formula & case & method & remark & result \\
\hline
(101) surface of α-cristobalite SiO$_2$ with 4.9 Q³ silanols/nm² & band of the Hf-N stretch of NH2 bonded to Hf and N (one mode per cell) at the reacting site after the step O-HfCl3* + N2H4 → O-HfCl2(NHNH2)* + HCl (earlier: HfCl4 binds at O-H and loses Cl as HCl), 1.6 nm² surface cell & rev-vdW-DF2 & the product may have lower forms & average length of the stretching bonds 2.289 angstrom \\
amorphous oxide of Ga and Zn in the atomic ratio 1:2 & Ga atom (bonded to 4 O; 3.16 Å from the defect) at an O vacancy (charge +2; the missing O was bonded to 1 Ga and 3 Zn; nearest metals Zn at 2.5 Å, Zn at 2.7 Å, Zn at 2.8 Å, Zn at 2.9 Å and Ga at 3.0 Å) & DFT (r2SCAN) & not checked against measurements; a learned potential made the glass; includes a lasting rearrangement of the glass; without the cell's charged background, about 0.2 eV higher per unit of positive charge; with the core hole its sign may differ & Ga 1s binding energy shift in the initial-state approximation, relative to the Ga mean in the pristine film -0.40 eV; Ga 1s binding energy shift in the initial-state approximation, relative to the same atom without the defect -0.43 eV \\